| Compound | Case | Method | min. Al-Al bond distance [Å] | max. Al-Al bond distance [Å] | Aluminum–phosphorus bond distance to the adsorbate [Å] |
|---|---|---|---|---|---|
| adsorbate-free Al(111) | surface Al atom (bonded to 9 Al, and to P of the adsorbate; 0.2 Å above the adsorbate-free surface's top heavy atom) beside intact adsorbed PH3, at a coverage of 0.91/nm² | r2SCAN+rVV10 | 2.83 | 2.93 | 2.52 |